[LDA] CaAsN [P2_1/m, no. 11], neutral vacancy on the arsenic sublattice, supercell size: 48 atoms, reference: pure elements (remark: doubtful: it includes the strain energy of another functional's geometry): E_form = 3.07 eV
[PBEsol] ScHfSn, slab model of the (100) surface, thickness ≈ 8 Å, indexed as {110} in the underlying tetragonal cell, Lu substituted for the outermost Sc: N(E) within ~0.2 eV of E_F = 0.949 states/eV per atom
[rMS-RPBEl] Ti2InN MAX phase: N(E) within ~0.4 eV of E_F = 0.509 states/eV per atom
[r2SCAN+SOC] BaSrIn [F-43m, no. 216], (110) face, 11.5 Å thin film (remark: doubtful: it includes the strain energy of another functional's geometry): surface energy = 0.44 J/m^2
[PBEsol] GaAlS2Se [Cm, no. 8]: hole effective mass (harmonic mean over directions) = 0.970 m_e, VRH shear modulus G = 21.29 GPa, Young's modulus E in the Hill approximation = 52.41 GPa, Hill-averaged Poisson ratio = 0.231, longitudinal wave speed c_L in a polycrystal = 4.142 km/s
[PBEsol] W2As3 [C2/m, no. 12], lithium atom occupying a tungsten lattice site (6-fold site), sublattice concentration 1/12: N(E) within ~0.4 eV of E_F = 0.385 states/eV per atom
[r2SCAN] defect chalcopyrite zinc aluminum telluride, lead atom occupying an aluminum lattice site (site 2 of 2), sublattice concentration 1/10: calculated widest gap in the density of states around E_F = 1.206 eV, calculated HOMO-LUMO energy gap ΔE_HL = 0.229 eV
[HSE06] Ba2Pt2Al3 [C2/m, no. 12]: bulk elastic modulus = 66 GPa
[PET-OMat-S (machine-learned potential)] VPt3Se8 [P2/m, no. 10], neutral platinum antisite on the selenium site (site 1 of 4), supercell size: 24 atoms, reference: pure elements (remark: doubtful: it includes the strain energy of another functional's geometry): E_form = 1.38 eV
[HSE06] TiNb4TaC6 [P1, no. 1], neutral vacancy on the carbon sublattice (next to 4 Nb and 2 Ti), supercell size: 36 atoms, reference: pure elements (remark: doubtful: it includes the strain energy of another functional's geometry): E_form = 0.20 eV
[r2SCAN] diplatinum silicide [P31m, no. 157], iron atom occupying a platinum lattice site (11-fold site), sublattice concentration 1/18: N(E) within ~0.4 eV of E_F = 0.197 states/eV per atom, spin polarization ratio near the Fermi energy = -28.50 %, net spin magnetisation per cell = 2.874 μB, largest local magnetic moment (spin contribution) = 2.903 μB
[PBEsol] Fe4Co7Pt3 [P4mm, no. 99]: N(E) within ~0.4 eV of E_F = 0.917 states/eV per atom, spin polarization ratio near the Fermi energy = -48.97 %, largest local magnetic moment (spin contribution) = 2.734 μB
[PBEsol] Ba2In2O5 [C2/m], Mg substituting for In, 1 in 8: net spin magnetisation per cell = 0.976 μB, largest local magnetic moment (spin contribution) = 0.388 μB
[PBEsol] ordered Mg0.25Zn0.75O [Pmc2_1, no. 26], phosphorus atom occupying an oxygen lattice site (site 3 of 4), sublattice concentration 1/16 (remark: doubtful): net spin magnetisation per cell = 0.125 μB, largest local magnetic moment (spin contribution) = 0.038 μB
[r2SCAN] Fe7Ir [I4/mmm, no. 139]: N(E) within ~0.2 eV of E_F = 0.582 states/eV per atom, spin polarization ratio near the Fermi energy = -58.82 %, largest local magnetic moment (spin contribution) = 2.941 μB
[r2SCAN] Ba7ZrCa4Au4 [Fmm2], close pair: closest separation of the Zr atom pair = 3.485 Å
[SevenNet-0+D3(BJ) (machine-learned potential)] Sb4STe5 [Cm]: enthalpy of formation = -0.16 eV atom⁻¹
[HISS] hexagonal Gd2O3 [P-3m1], (11-20) surface, 5.6 Å film: net magnetic moment μ = 2.80 μB/atom
[r2SCAN] Ta5Pt [C2/m, no. 12]: N(E) within ~0.2 eV of E_F = 0.608 states/eV per atom
[HSE06] Li2MgSi [F-43m, no. 216], neutral vacancy on the magnesium sublattice, cell size N_atoms = 64 (remark: doubtful): net spin magnetisation per cell = 2 μB
[mTASK] TiTaCN [R3m], neutral C vacancy, 28-atom cell: N(E) within ~0.4 eV of E_F = 0.337 states/eV per atom
[HISS] SrCuO2 [Cmcm], (100) surface, 8.9 Å film: N(E) within ~0.2 eV of E_F = 0.212 states/eV per atom
[HSE06] ScSbTe [I4/mmm, no. 139] (remark: doubtful: it includes the strain energy of another functional's geometry): enthalpy of formation = -0.98 eV atom⁻¹
[LDA] ordered CaAl1.5Ga2.5 [C222, no. 21]: N(E) within ~0.4 eV of E_F = 0.300 states/eV per atom
[LDA] Mg3Y3CuZnGa [P3], neutral Ga-on-Y antisite, 27-atom cell: N(E) within ~0.4 eV of E_F = 0.694 states/eV per atom
[PBE0] Ca3MgO4 [Pmmm, no. 47]: calculated widest gap in the density of states around E_F = 6.353 eV, calculated HOMO-LUMO energy gap ΔE_HL = 6.353 eV
[r2SCAN+D3(BJ)] Ti8C4NO3 [R-3m, no. 166], neutral vacancy on the titanium sublattice (next to 3 C, 1 N and 2 O), supercell size: 32 atoms, reference: pure elements (remark: doubtful: it includes the strain energy of another functional's geometry): E_form = 4.49 eV
[AM05] SrGeSe3 [C2/m, no. 12]: calculated widest gap in the density of states around E_F = 1.076 eV, calculated HOMO-LUMO energy gap ΔE_HL = 1.076 eV
[r2SCAN] Ta5VMo4 [P4/mmm, no. 123], (110) face, 9.0 Å thin film: N(E) within ~0.2 eV of E_F = 0.881 states/eV per atom
[HSE06] FeIrO4 [I4_1md, no. 109], cobalt atom occupying an iron lattice site, sublattice concentration 1/4 (remark: doubtful: the cell isn't fully relaxed): N(E) within ~0.4 eV of E_F = 0.054 states/eV per atom, spin polarization ratio near the Fermi energy = 29.23 %, net spin magnetisation per cell = 1.002 μB, largest local magnetic moment (spin contribution) = 1.819 μB
[PBEsol] Fe5Ga2Si [I4/mmm, no. 139], mercury atom occupying a gallium lattice site, 25% Hg doping: N(E) within ~0.4 eV of E_F = 1.069 states/eV per atom, spin polarization ratio near the Fermi energy = -28.56 %, net spin magnetisation per cell = 15.35 μB, largest local magnetic moment (spin contribution) = 2.443 μB
[HSE06] scandium(III) telluride [Fddd, no. 70], (001) face, 18.2 Å thin film: surface energy = 0.33 J/m^2